Calculated properties

DFT (r2SCAN) predicts that Li2PbSnCl6 (space group R3) (remark: without LO-TO splitting) has a highest Γ-point phonon frequency of 281 1/cm.